Calculated properties

| compound | symmetry | functional | result |
|---|---|---|---|
| Os3W | P6_3/mmc | r2SCAN | reflectance (450 nm) 54 %; reflectance (550 nm) 50 %; reflectance (633 nm) 50 %; reflectance (650 nm) 51 % |
| K2SbB3O8 | P21/c | r2SCAN | electron mass (at 17° from a) 0.63 m_e; electron mass (along b) 0.77 m_e; electron mass (at 17° from the normal to the ab plane) 0.86 m_e |
| BiCe2Tl3Se6 | C2/m | r2SCAN+rVV10 | net moment 0.00 μB per atom |
| Sn2InSr | P4/mmm | r2SCAN | reflectance (450 nm) 68 %; reflectance (550 nm) 73 %; reflectance (633 nm) 68 %; reflectance (650 nm) 68 % |